1. wurtzite beryllia (P6_3mc, No. 186), Fe dopant on a Be site: DD-RSH-CAM (remark: this method missed its lab check on levels) emission width at 300 K (electron capture at charge +1) 0.87 eV
2. γ-indium(II) selenide (R3m, No. 160), Ni interstitial defect: HSE (remark: a lower state may be missing; this method missed its lab check on levels) emission width at 300 K (hole capture at charge 0) 0.27 eV
3. YAl3N4 (Cm, No. 8), Nb dopant on an Al site, alloy with ordered site occupancy, 2a crystallographic site with 4 adjacent nitrogen atoms, 1.95 Å away on average: HSE emission width at 300 K (hole capture at charge +1) 0.61 eV
4. Ga3AlP4 (P-43m, No. 215), Nb dopant on a Ga site, atomically ordered alloy: HSE emission width at 300 K (electron capture at charge +1) 0.22 eV